First-principles data

Formula & Symmetry & System & Theory & Remark & Result \\
\hline
ZrRhAl$_5$ & P4/mmm, tetragonal & - & DFT-PBEsol & without LO-TO splitting & highest Γ-point phonon frequency 363 cm^-1 \\
LiLuSTe & P3m1, trigonal & - & DFT-PBEsol & - & min. optical phonon freq. at Γ (imag. as negative) 85.50 cm^-1; average high-frequency dielectric constant 6.613; n$_∞$ (orientational average) 2.572; birefringence n$_∥$ − n$_⊥$ relative to the optic axis -0.527 \\
BeMg3SeTeS2 & Cm & -0.8% uniaxial strain along [010] & DFT-PBEsol & without LO-TO splitting & highest Γ-point phonon frequency 498 cm^-1 \\
Ta$_2$V$_5$ & I4/mmm, tetragonal & - & PET-OMAD-S (machine-learned potential) & - & min. optical phonon freq. at Γ (imag. as negative) 28.17 cm^-1 \\